Mobile holes (h⁺) in kalicinite (potassium acid carbonate) was studied in r2SCAN+SOC (remark: The holes are so heavy that they may hop rather than move in bands, which the calculation assumes), where its highest power factor normalised by the relaxation time at 300 K equals 9.4 ×10¹⁰ W/(m K² s).
Mobile holes (h⁺) in tetragonal Ba₂HfSe₄ (I4/mmm) was studied in HSE06+SOC, where its peak relaxation-time-normalized power factor at 300 K with S at least 100 μV K⁻¹ in absolute value equals 18 ×10¹⁰ W/(m K² s).
Electron carriers in triclinic Ba₃Mo₄O₁₆Sr (P1) was studied in HSE06+SOC, where its highest power factor normalised by the relaxation time at 600 K equals 9.3 ×10¹⁰ W/(m K² s) and its highest power factor normalised by the relaxation time at 900 K equals 11 ×10¹⁰ W/(m K² s).
Electron carriers in hexagonal MoSSe₃W (P6̄m2) was studied in HSE06+SOC, where its peak relaxation-time-normalized power factor at 600 K with S at least 100 μV K⁻¹ in absolute value equals 8.2 ×10¹⁰ W/(m K² s) and its peak relaxation-time-normalized power factor at 900 K with S at least 100 μV K⁻¹ in absolute value equals 13 ×10¹⁰ W/(m K² s).
Electron carriers in monoclinic CaS₂Sn (P2₁/m) was studied in r2SCAN+SOC (remark: The undoped crystal's own electrons and holes change the coefficient by 10 μV/K or more up to 10¹⁸ per cm³ at 900 K, and the second set's often at heavier doping and lower temperature too. Those values hang on the gap, and on giving electrons and holes the same relaxation time. r2SCAN usually makes a gap too narrow. HSE06 gives these bands a gap of 0.81 eV), where its highest power factor normalised by the relaxation time at 300 K equals 3.3 ×10¹⁰ W/(m K² s).
Within HSE06+SOC, mobile holes (h⁺) in orthorhombic Pd₂Si₃Y₃ (Cmcm) is found to have a highest power factor normalised by the relaxation time at 300 K of 0.099 ×10¹⁰ W/(m K² s) and a highest power factor normalised by the relaxation time at 600 K of 0.69 ×10¹⁰ W/(m K² s).
Within HSE06+SOC, mobile holes (h⁺) in triclinic C₄H₆ClLiO₆ (P1̄) (remark: The holes are so heavy that they may hop rather than move in bands, which the calculation assumes) is found to have a highest power factor normalised by the relaxation time at 900 K of 3.5 ×10¹⁰ W/(m K² s).
Mobile holes (h⁺) in spinel titanium disulphide was studied in HSE06+SOC, where its highest power factor normalised by the relaxation time at 300 K equals 7.5 ×10¹⁰ W/(m K² s), its highest power factor normalised by the relaxation time at 600 K equals 27 ×10¹⁰ W/(m K² s) and its highest power factor normalised by the relaxation time at 900 K equals 51 ×10¹⁰ W/(m K² s).
Mobile holes (h⁺) in hexagonal Al₃C₃Y (P6₃/mmc) was studied in HSE06+SOC, where its peak relaxation-time-normalized power factor at 600 K with S at least 100 μV K⁻¹ in absolute value equals 11 ×10¹⁰ W/(m K² s).
Within r2SCAN+SOC, mobile holes (h⁺) in monoclinic BiSe₃Te (P2₁/m) (remark: The undoped crystal's own electrons and holes change the coefficient by 10 μV/K or more up to 10²¹ per cm³ at 300 K, up to 10²¹ at 600 K and up to 10²¹ at 900 K, and the second set's often at heavier doping and lower temperature too. Those values, of which some even have their sign reversed, hang on the overlap, and on giving electrons and holes the same relaxation time. r2SCAN can close a real gap. HSE06 gives these bands no gap) is found to have a highest power factor normalised by the relaxation time at 300 K of 0.23 ×10¹⁰ W/(m K² s).
Electron carriers in orthorhombic CuS₂Y (P2₁2₁2₁) was studied in HSE06+SOC, where its highest power factor normalised by the relaxation time at 900 K equals 49 ×10¹⁰ W/(m K² s).
Mobile holes (h⁺) in rhombohedral CsHoS₂ (R3̄m) was studied in r2SCAN+SOC, where its highest power factor normalised by the relaxation time at 300 K equals 9.0 ×10¹⁰ W/(m K² s).
Within r2SCAN+SOC, mobile holes (h⁺) in orthorhombic BaCaGe (Pnma) (remark: The undoped crystal's own electrons and holes change the coefficient by 10 μV/K or more up to 10¹⁹ per cm³ at 600 K and up to 10²⁰ at 900 K, and the second set's often at heavier doping and lower temperature too. Those values, of which some even have their sign reversed, hang on the gap, and on giving electrons and holes the same relaxation time. r2SCAN usually makes a gap too narrow. HSE06 gives these bands a gap of 0.68 eV) is found to have a highest power factor normalised by the relaxation time at 900 K of 25 ×10¹⁰ W/(m K² s).
Mobile holes (h⁺) in triclinic C₁₂H₂₁N₂NaS (P1̄) was studied in HSE06+SOC (remark: The holes are so heavy that they may hop rather than move in bands, which the calculation assumes), where its highest power factor normalised by the relaxation time at 300 K equals 3.0 ×10¹⁰ W/(m K² s), its highest power factor normalised by the relaxation time at 600 K equals 2.1 ×10¹⁰ W/(m K² s) and its highest power factor normalised by the relaxation time at 900 K equals 2.0 ×10¹⁰ W/(m K² s).
Within r2SCAN+SOC, mobile holes (h⁺) in rhombohedral CdS (cadmium monosulfide) (R3m) is found to have a highest power factor normalised by the relaxation time at 300 K of 10 ×10¹⁰ W/(m K² s) and a highest power factor normalised by the relaxation time at 600 K of 29 ×10¹⁰ W/(m K² s).
Mobile holes (h⁺) in hexagonal-diamond germanium was studied in HSE06+SOC, where its highest power factor normalised by the relaxation time at 300 K equals 3.0 ×10¹⁰ W/(m K² s), its highest power factor normalised by the relaxation time at 600 K equals 11 ×10¹⁰ W/(m K² s) and its highest power factor normalised by the relaxation time at 900 K equals 23 ×10¹⁰ W/(m K² s).
Within HSE06+SOC, mobile holes (h⁺) in monoclinic O₇Rb₆Si₂ (P2₁/c) is found to have a highest power factor normalised by the relaxation time at 600 K of 6.3 ×10¹⁰ W/(m K² s) and a highest power factor normalised by the relaxation time at 900 K of 5.4 ×10¹⁰ W/(m K² s).
Within r2SCAN+SOC, electron carriers in trigonal Bi₄PbTe₇ (P3̄m1) (remark: The undoped crystal's own electrons and holes change the coefficient by 10 μV/K or more up to 10¹⁹ per cm³ at 300 K, up to 10¹⁹ at 600 K and up to 10²⁰ at 900 K, and the second set's often at heavier doping and lower temperature too. Those values, of which some even have their sign reversed, hang on the gap, and on giving electrons and holes the same relaxation time. r2SCAN usually makes a gap too narrow. HSE06 gives these bands a gap of 0.07 eV) is found to have a peak relaxation-time-normalized power factor at 900 K with S at least 100 μV K⁻¹ in absolute value of 15 ×10¹⁰ W/(m K² s).
Within HSE06+SOC, mobile holes (h⁺) in κ-aluminium trifluoride is found to have a highest power factor normalised by the relaxation time at 300 K of 21 ×10¹⁰ W/(m K² s), a highest power factor normalised by the relaxation time at 600 K of 33 ×10¹⁰ W/(m K² s) and a highest power factor normalised by the relaxation time at 900 K of 39 ×10¹⁰ W/(m K² s).
Within r2SCAN+SOC, electron carriers in β-sodium disulphide is found to have a highest power factor normalised by the relaxation time at 600 K of 8.8 ×10¹⁰ W/(m K² s).
Within r2SCAN+SOC, holes in Ti3O5(OH)2 (C2/m) (remark: The holes are so heavy that they may hop rather than move in bands, which the calculation assumes) is found to have a highest power factor normalised by the relaxation time at 300 K of 7.6 ×10¹⁰ W/(m K² s).
Within r2SCAN+SOC, electron carriers in rhombohedral Bi₂Ge₃Te₆ (R3̄m) (remark: The undoped crystal's own electrons and holes change the coefficient by 10 μV/K or more up to 10¹⁹ per cm³ at 300 K, up to 10¹⁹ at 600 K and up to 10²⁰ at 900 K, and the second set's often at heavier doping and lower temperature too. Those values, of which some even have their sign reversed, hang on the gap, and on giving electrons and holes the same relaxation time. r2SCAN usually makes a gap too narrow. HSE06 gives these bands a gap of 0.19 eV) is found to have a peak relaxation-time-normalized power factor at 300 K with S at least 100 μV K⁻¹ in absolute value of 2.3 ×10¹⁰ W/(m K² s).
Within HSE06+SOC, mobile holes (h⁺) in rhombohedral SnS₂ (stannic sulfide) (R3̄m) is found to have a highest power factor normalised by the relaxation time at 300 K of 28 ×10¹⁰ W/(m K² s), a highest power factor normalised by the relaxation time at 600 K of 63 ×10¹⁰ W/(m K² s) and a highest power factor normalised by the relaxation time at 900 K of 87 ×10¹⁰ W/(m K² s).
Within r2SCAN+SOC, electron carriers in hexagonal Ca₄Cu₃P₅Zn₂ (P6₃/mmc) (remark: The undoped crystal's own electrons and holes change the coefficient by 10 μV/K or more up to 10¹⁹ per cm³ at 300 K, up to 10²⁰ at 600 K and up to 10²⁰ at 900 K, and the second set's often at heavier doping and lower temperature too. Those values, of which some even have their sign reversed, hang on the gap, and on giving electrons and holes the same relaxation time. r2SCAN usually makes a gap too narrow. HSE06 gives these bands a gap of 0.59 eV) is found to have a peak relaxation-time-normalized power factor at 300 K with S at least 100 μV K⁻¹ in absolute value of 11 ×10¹⁰ W/(m K² s).